WC run on Rb2AgCoCl6 (P-3m1), (10-10) surface, 11.8 Å film finished: ionisation energy = 4.61 eV
HSE run on As3Cd4Na(11-20) slab (R-3m), thickness t = 4.4 Å finished: ionisation energy = 4.75 eV
GGA-PBEsol run on Sr2AlBiO6 (I4/m), (100) surface, 8.3 Å film finished: ionisation energy = 5.74 eV
r2SCAN+rVV10 run on ZrSnPtS6 (Cm), sheet, 1 layer finished: ionisation energy = 6.68 eV
r2SCAN+D3(BJ)-ATM run on BiBrO2Sr(0 1 0) slab (P2_1/m), thickness t = 4.2 Å finished: ionisation energy = 6.25 eV
HSE run on ordered Ga0.6Al0.4P0.2As0.8(0 1 0) slab (Cm), thickness t = 4.0 Å finished: ionisation energy = 5.95 eV
LDA run on CaO6Sr5(0 1 0) slab (C2/m), thickness t = 5.4 Å finished: ionisation energy = 3.10 eV
HSEsol run on GeTe4Zn2(1 0 1) slab (I-42m), thickness t = 5.3 Å finished: ionisation energy = 5.83 eV
r²SCAN run on PtSc2Sn(0 1 0) slab (P2_1/m), thickness t = 4.4 Å finished: ionisation energy = 3.85 eV
HLE17 run on Br3InSn(11-20) slab (R-3), thickness t = 7.8 Å finished: ionisation energy = 6.84 eV
GGA-PBEsol run on orthorhombic barium germanate(1 0 0) slab, thickness t = 6.8 Å finished: ionisation energy = 5.46 eV
rVV10 run on SSb2Se2 (R3m), sheet, 1 layer thick (remark: doubtful) finished: ionisation energy = 6.11 eV
HSE run on CdHgS2 (Pna21), (100) surface, 14.3 Å film finished: ionisation energy = 6.27 eV
LDA run on silicon monoselenide (Cmc2_1), sheet, 2 layers thick finished: ionisation energy = 4.66 eV
vdW-DF3-opt2 run on AlIn2Sb3(0 1 0) slab (Imm2), thickness t = 13.5 Å finished: ionisation energy = 4.75 eV
rVV10 run on β-arsenic tritelluride, sheet, 3 layers thick finished: ionisation energy = 4.94 eV
PBE0@PBE run on ordered Ba0.5Sr0.5ZrO3(1 0 0) slab (I-42m), thickness t = 8.7 Å finished: ionisation energy = 7.33 eV
HISS run on Cl4K2O2Os(1 0 1) slab (I4/mmm), thickness t = 16.3 Å finished: ionisation energy = 7.90 eV
GGA-PBEsol run on ordered In0.5Ga0.5P0.75As0.25, (11-20) film, with a thickness of about 10 Å, orientation given in the ordered crystal's own axes finished: ionisation energy = 5.15 eV
SG4 run on BrCl2LiMg(1 0 0) slab (P2_1/m), thickness t = 12.5 Å finished: ionisation energy = 7.18 eV
r²SCAN run on ordered In0.25Al0.75P0.5As0.5(11-20) slab (R3m), thickness t = 8.0 Å finished: ionisation energy = 5.71 eV
HSE run on Cl5Cs2Tl(1 0 0) slab (I4mm), thickness t = 11.6 Å finished: ionisation energy = 7.97 eV
r²SCAN run on UO3 (P212121), (100) surface, 5.2 Å film finished: ionisation energy = 8.03 eV
r2SCAN+rVV10+SOC run on F6Pb2Sr(0 0 1) slab (Immm), thickness t = 12.4 Å finished: ionisation energy = 6.50 eV